| Compound | Space group | Functional | Calculated bandgap energy [eV] |
|---|---|---|---|
| IrRh$_6$Sc | P4/mmm | hybrid DFT (HSE06) | 0.00 |
| BiPd$_6$Sb | P4/mmm | hybrid DFT (HSE06) | 0.00 |
| YCaNaCl$_6$ | P$\bar{3}$1c | hybrid DFT (HSE06) | 6.28 |
| MnBO3 | R-3 | hybrid DFT (HSE06) | 1.74 |
| Ni2SbO3 | P-1 | hybrid DFT (HSE06) | 1.64 |
| WTiZnO$_6$ | P$\bar{3}$1c | hybrid DFT (HSE06) | 4.10 |
| U$_2$NiO$_6$ | P321 | hybrid DFT (HSE06) | 3.64 |
| TaSrS$_3$ | Pnma | hybrid DFT (HSE06) | 0.00 |
| C8H6AgN3 | P2_1/c, No. 14 | hybrid DFT (HSE06) | 3.13 |
| Fe$_2$MnLi$_6$O$_6$ | C2/m | hybrid DFT (HSE06) | 3.24 |
| SbSeCl | Pnma | hybrid DFT (HSE06) | 2.14 |
| CuC$_3$H$_6$S$_3$I | P$\bar{1}$ | hybrid DFT (HSE06) | 2.14 |